Computed values

Compound	System	Theory	Remark	Bond length Ta-H [Å]	Shortest bond length Ta-Ta [Å]	Longest bond length Ta-Ta [Å]	Bond length Ta-Si (to the adsorbate) [Å]	Bond length Ta-I (to the adsorbate) [Å]
bare Ta(110)	surface Ta atom (bonded to H and 10 Ta, and to Si and I of the adsorbate; 0.2 Å above the adsorbate-free surface's top heavy atom) beside reacted SiH2I2 (split into SiH (on Ta), H (on Ta) and 2 × I (on Ta)), coverage 0.81 per nm²	r2SCAN+rVV10	other products may be lower	2.03	2.81	3.39	2.90	3.02